First-principles data

At the DFT-PBEsol level, Na2BrI in #166 shows a calculated Eg of 3.24 eV.
According to DFT-HSE06, Ti3Ru2Au in P4/mmm has an atomic volume of 15.2 Å3/atom.
At the DFT-PBEsol level, CuMn2As2O8 in #2 (with the lattice vectors of CuZn2As2O8) shows a calculated Eg of 0.00 eV.
According to HISS, CaRu2Zn2B in P4/mmm has a lowest zone-centre optic mode frequency (negative when imaginary) of 118.4 cm-1.